* MgAl$_{3}$B$_{8}$ in Pmmm, No. 47, +3.6% biaxial strain in the (001) plane: DFT-PBEsol V/N 9.2 A^3/atom